Simulation summary

[r²SCAN] BaCuScS₃ [Cmcm]: nearest neighbours (Cu–S) = 2.30 Å, nearest neighbours (Sc–S) = 2.59 Å, nearest neighbours (Ba–S) = 3.12 Å
[r²SCAN] Y₂Fe₅B₄ [Fmmm]: nearest neighbours (Fe–B) = 1.98 Å, nearest neighbours (Y–B) = 2.77 Å
[r²SCAN] Cs4PbU3O12 [Im-3m]: nearest neighbours (U–O) = 1.93 Å, nearest neighbours (Pb–O) = 2.53 Å, nearest neighbours (Cs–O) = 3.15 Å
[r2SCAN+rVV10] C₂₀H₂₂Cl₂N₂O₆PdS₂ [P-1]: nearest neighbours (H–C) = 1.08 Å, nearest neighbours (C–O) = 1.23 Å, nearest neighbours (N–O) = 1.23 Å, nearest neighbours (C–C) = 1.38 Å, nearest neighbours (C–S) = 1.78 Å, nearest neighbours (Pd–C) = 2.13 Å
[r²SCAN] Sc₄MgAl₃ [P4/mmm]: nearest neighbours (Sc–Al) = 2.94 Å, nearest neighbours (Sc–Mg) = 2.98 Å
[r²SCAN] TiCo₄Al [F-43m]: nearest neighbours (Co–Co) = 2.35 Å, nearest neighbours (Ti–Co) = 2.75 Å, nearest neighbours (Co–Al) = 2.76 Å
[r²SCAN] Sc3ZnIn2 [P4/mmm]: nearest neighbours (Sc–Zn) = 2.88 Å, nearest neighbours (Sc–In) = 3.07 Å
[r²SCAN] SrLaMg₂ [P4/mmm]: nearest neighbours (La–Mg) = 3.45 Å, nearest neighbours (Sr–Mg) = 3.65 Å